At the PBEsol level, PbZnPF(100) surface [P4/nmm, tetragonal] (film 4.0 angstroms in thickness) shows a surface energy of 0.47 J/m2. According to PBE+D3(BJ), a 2D form of diarsenic triselenide (As₂Se₃) [P2₁/c, monoclinic] (2 layers thick) has an electron affinity of 3.98 eV.